{"compound": "BSeCl", "space_group": "No. 38", "method": "r2SCAN+rVV10", "D_calc [g cm⁻³]": 2.88, "cohesive energy of the solid [eV/atom]": 4.00}
{"compound": "RaBaPb2", "space_group": "No. 38", "method": "DFT-r2SCAN", "D_calc [g cm⁻³]": 7.42, "E_compound − E_competing phases [meV/atom]": 4, "cohesive energy of the solid [eV/atom]": 3.01, "total density of states (TDOS) at E_F [per eV per atom]": 0.28}
{"compound": "Th2Os3Al9", "space_group": "No. 63", "method": "DFT-r2SCAN", "D_calc [g cm⁻³]": 8.75, "E_compound − E_competing phases [meV/atom]": 15, "cohesive energy of the solid [eV/atom]": 5.50, "total density of states (TDOS) at E_F [per eV per atom]": 0.36}
{"compound": "Zr5Ru", "space_group": "No. 123", "method": "r2SCAN+rVV10", "D_calc [g cm⁻³]": 7.33, "E_compound − E_competing phases [meV/atom]": 47, "cohesive energy of the solid [eV/atom]": 6.29, "total density of states (TDOS) at E_F [per eV per atom]": 0.93}
{"compound": "ZrAsS", "space_group": "No. 71", "method": "DFT-r2SCAN", "D_calc [g cm⁻³]": 5.67, "total density of states (TDOS) at E_F [per eV per atom]": 0.198}
{"compound": "TlOBr", "space_group": "No. 166", "method": "r2SCAN+rVV10", "D_calc [g cm⁻³]": 8.15, "E_compound − E_competing phases [meV/atom]": 24}
{"compound": "La2RhAs", "space_group": "No. 166", "method": "r2SCAN+rVV10", "D_calc [g cm⁻³]": 6.90, "E_compound − E_competing phases [meV/atom]": 181, "cohesive energy of the solid [eV/atom]": 5.46, "total density of states (TDOS) at E_F [per eV per atom]": 0.04}
{"compound": "LiMgSb", "space_group": "No. 186", "method": "r2SCAN+rVV10", "D_calc [g cm⁻³]": 3.52, "E_compound − E_competing phases [meV/atom]": 76, "cohesive energy of the solid [eV/atom]": 2.69}
{"compound": "M′-type NdTaO4", "method": "DFT-r2SCAN", "D_calc [g cm⁻³]": 8.13, "E_compound − E_competing phases [meV/atom]": -67}
{"compound": "Mn2AlH", "space_group": "No. 119", "method": "DFT-r2SCAN", "D_calc [g cm⁻³]": 5.11, "cohesive energy of the solid [eV/atom]": 3.25, "total density of states (TDOS) at E_F [per eV per atom]": 0.30}
{"compound": "ordered Cs0.5Rb0.5F", "space_group": "No. 225", "method": "r2SCAN+rVV10", "D_calc [g cm⁻³]": 5.05, "E_compound − E_competing phases [meV/atom]": 54, "cohesive energy of the solid [eV/atom]": 3.71}
{"compound": "Y3C4H2", "space_group": "No. 65", "method": "DFT-r2SCAN", "D_calc [g cm⁻³]": 4.91, "E_compound − E_competing phases [meV/atom]": 89, "cohesive energy of the solid [eV/atom]": 5.73, "total density of states (TDOS) at E_F [per eV per atom]": 0.22}
{"compound": "ScMgAu3", "space_group": "No. 107", "method": "DFT-r2SCAN", "D_calc [g cm⁻³]": 12.05, "E_compound − E_competing phases [meV/atom]": 81, "cohesive energy of the solid [eV/atom]": 3.89, "total density of states (TDOS) at E_F [per eV per atom]": 0.39}
{"compound": "Rb(AsF3)(BF4)", "space_group": "No. 2", "method": "DFT-r2SCAN", "D_calc [g cm⁻³]": 2.93, "E_compound − E_competing phases [meV/atom]": 28, "cohesive energy of the solid [eV/atom]": 4.43}
{"compound": "LiCuTe2", "space_group": "No. 25", "method": "r2SCAN+rVV10", "D_calc [g cm⁻³]": 5.78, "E_compound − E_competing phases [meV/atom]": 136, "cohesive energy of the solid [eV/atom]": 3.03, "total density of states (TDOS) at E_F [per eV per atom]": 0.44}
{"compound": "Li2CuSiP", "space_group": "No. 38", "method": "DFT-PBE", "D_calc [g cm⁻³]": 3.18, "E_compound − E_competing phases [meV/atom]": 316, "cohesive energy of the solid [eV/atom]": 3.11, "total density of states (TDOS) at E_F [per eV per atom]": 0.32}
{"compound": "Cs2Sn2O3", "space_group": "No. 139", "system": "spin-unpolarized", "experimental value": "Cs2Sn2O3 (orthorhombic, Pnma): density = 4.84 g/cm³", "method": "r2SCAN+rVV10", "D_calc [g cm⁻³]": 5.13, "cohesive energy of the solid [eV/atom]": 4.04}
{"compound": "Ba2Pd", "space_group": "I4/mmm", "method": "DFT-r2SCAN", "D_calc [g cm⁻³]": 5.23, "E_compound − E_competing phases [meV/atom]": 70, "cohesive energy of the solid [eV/atom]": 3.11, "total density of states (TDOS) at E_F [per eV per atom]": 0.85}
{"compound": "AlSbI5", "space_group": "No. 5", "method": "r2SCAN+rVV10", "D_calc [g cm⁻³]": 4.27, "E_compound − E_competing phases [meV/atom]": 29, "cohesive energy of the solid [eV/atom]": 2.50}
{"compound": "Sr8Al12O21Te2", "space_group": "Cm", "method": "DFT-r2SCAN", "D_calc [g cm⁻³]": 3.35, "E_compound − E_competing phases [meV/atom]": 53, "cohesive energy of the solid [eV/atom]": 5.83}
{"compound": "LiCaScN2", "space_group": "No. 156", "method": "r2SCAN+rVV10", "D_calc [g cm⁻³]": 3.11, "E_compound − E_competing phases [meV/atom]": 32, "cohesive energy of the solid [eV/atom]": 4.89}
{"compound": "Sc6Pb5", "space_group": "Ibam", "method": "DFT-r2SCAN", "D_calc [g cm⁻³]": 8.03, "E_compound − E_competing phases [meV/atom]": -4, "cohesive energy of the solid [eV/atom]": 4.04, "total density of states (TDOS) at E_F [per eV per atom]": 0.62}
{"compound": "CuTe", "space_group": "No. 216", "experimental value": "CuTe (Pmmn): cohesive energy = 578 kJ/mol (heats of formation); CuTe (orthorhombic, Pmmn): density = 7.09 g/cm³ (298 K)", "method": "DFT-PBE", "D_calc [g cm⁻³]": 6.19, "E_compound − E_competing phases [meV/atom]": 42, "cohesive energy of the solid [eV/atom]": 2.99, "total density of states (TDOS) at E_F [per eV per atom]": 0.78}
{"compound": "KMgH2F", "space_group": "No. 123", "method": "r2SCAN+rVV10", "D_calc [g cm⁻³]": 2.24, "E_compound − E_competing phases [meV/atom]": 20, "cohesive energy of the solid [eV/atom]": 3.10}
{"compound": "TaGe2", "space_group": "No. 62", "experimental value": "TaGe2 (CrSi2 type, P6222): density = 11.392 g/cm³ (X-ray density)", "method": "r2SCAN+rVV10", "D_calc [g cm⁻³]": 10.82, "E_compound − E_competing phases [meV/atom]": 57, "cohesive energy of the solid [eV/atom]": 5.67, "total density of states (TDOS) at E_F [per eV per atom]": 0.40}
{"compound": "AgBiSe2", "space_group": "Fdd2", "experimental value": "AgBiSe2 (P-3m1): density = 7.95 g/cm³ (300 K, X-ray density)", "method": "r2SCAN+D4", "D_calc [g cm⁻³]": 7.89, "E_compound − E_competing phases [meV/atom]": 40}
{"compound": "AlB2C", "space_group": "No. 12", "system": "spin-unpolarized", "method": "DFT-r2SCAN", "D_calc [g cm⁻³]": 2.85, "cohesive energy of the solid [eV/atom]": 5.55, "total density of states (TDOS) at E_F [per eV per atom]": 0.277}
{"compound": "ZrGeO4", "space_group": "I41/a", "method": "DFT-r2SCAN", "D_calc [g cm⁻³]": 6.02, "E_compound − E_competing phases [meV/atom]": -15, "cohesive energy of the solid [eV/atom]": 6.29}
{"compound": "LuSCl", "space_group": "No. 60", "method": "r2SCAN+rVV10", "D_calc [g cm⁻³]": 4.61, "cohesive energy of the solid [eV/atom]": 5.43}
{"compound": "AgInTe2", "space_group": "No. 166", "experimental value": "AgInTe2 (I-42d): cohesive energy = 2.68 eV per atom (mass spectrometry); AgInTe2 (chalcopyrite, I-42d): density = 6.12 g/cm³ (X-ray)", "method": "DFT-r2SCAN", "D_calc [g cm⁻³]": 7.29, "E_compound − E_competing phases [meV/atom]": 115, "cohesive energy of the solid [eV/atom]": 2.71, "total density of states (TDOS) at E_F [per eV per atom]": 0.54}
{"compound": "KAcS2", "space_group": "R-3m", "method": "r2SCAN+rVV10", "D_calc [g cm⁻³]": 4.47, "E_compound − E_competing phases [meV/atom]": -77, "cohesive energy of the solid [eV/atom]": 4.92}
{"compound": "HoAg2BiTe4", "space_group": "No. 6", "method": "DFT-r2SCAN", "D_calc [g cm⁻³]": 7.10, "E_compound − E_competing phases [meV/atom]": 10}